| formula | space group | case | theory | remark | W_sep(with H) − W_sep(pure) per H atom for rigid cleavage [eV] | maximum traction under rigid separation (estimated at the r2SCAN peak-traction opening) [GPa] | relative change in peak traction compared with the pure crystal, estimated at the r2SCAN peak opening [%] |
|---|---|---|---|---|---|---|---|
| Mo | No. 229 | brittle cleavage on a (100) plane containing an interstitial hydrogen layer, H coverage of the plane 20.14 atoms nm⁻² or 2 per primitive 1×1 cell, no net cell charge, cleavage through a 1.58 Å interlayer gap | RPBE on rescaled r²SCAN geometries | not checked against measurements; may be of another magnetic state | -1.03 | 26.5 | -28.5 |